Simulation summary

third transition state in the aqueous cleavage of the V-O bond of VO(OH)2-OVO(OH)2 (a cluster model of V2O5) by F⁻, 3 further explicit waters, etchant at 1 mol/L, a path on which the metal first binds the new group; at this point: V-O breaks; ωB97M-V/SMD//B3LYP-D4; V-O Wiberg bond order (bond to the leaving group) 0.04; intrinsic atomic orbital (IAO) charge on the V center 1.48 e; partial charge on the leaving oxygen from intrinsic atomic orbital analysis -0.82 e
fourth transition state in the aqueous cleavage of the V-O bond of VO(OH)2-OVO(OH)2 (a cluster model of V2O5) by H2O2 (keeping its O-O bond), 3 further explicit waters, etchant at 1 mol/L, a path on which the metal first binds the new group; at this point: H transfer; ωB97M-V/SMD//B3LYP-D4; V-O Wiberg bond order (bond to the leaving group) 0.59; intrinsic atomic orbital (IAO) charge on the V center 1.46 e; partial charge on the leaving oxygen from intrinsic atomic orbital analysis -0.81 e